Computed values

Task: estimate the r2SCAN on HSE06 geometries result for Au on Si's site in 4H-SiC in P63mc (4H polytype, charge 0, spin 3/2, on the hexagonal site of Si, about C3v symmetry, nucleus: C with 4 Si at 1.87 to 1.89 Å, 4.8 Å from the atom with the most spin, mean of 3 alike) (remark: in a test radical the isotropic part was over 25% off the all-electron value).
Answer: carbon-13 contact hyperfine coupling 4.55 MHz and anisotropic ¹³C HFC A_aniso (A∥ = A_iso + 2A_aniso) 1.07 MHz

Task: estimate the HSE06 result for a Sn–Al defect pair (Sn_C–Al_C) in cubic diamond (carbon) (charge 0, spin 1/2, about Cs symmetry, nucleus: C with 4 C at 1.50 to 1.62 Å and 1 Al at 2.11 Å, 2.98 Å from the atom with the most spin, mean of 2 alike).
Answer: carbon-13 contact hyperfine coupling -14.8 MHz, anisotropic ¹³C HFC A_aniso (A∥ = A_iso + 2A_aniso) 1.16 MHz, local spin population from Voronoi analysis 0.001 electrons, l = 0 projected spin population in the atom's PAW sphere -0.002 electrons and N_p↑ − N_p↓ in the atom's PAW sphere -0.007 electrons